Simulation summary

Task: estimate the hybrid DFT (HSE06) result for SnCd4S5 (I4/mmm, #139) (lattice fixed to that of Pb4SnS5).
Answer: theoretical band-gap energy 0.00 eV

Task: estimate the DFT (r2SCAN) result for CdAsO2Cl (P21/m, #11).
Answer: theoretical band-gap energy 3.03 eV

Task: estimate the DFT (PBEsol) result for Ca2Si3O8 (C2/m) (on the lattice of Ca2Ge3O8).
Answer: theoretical band-gap energy 3.73 eV

Task: estimate the r²SCAN-L result for AuKBaF6 (C2, #5).
Answer: theoretical band-gap energy 1.59 eV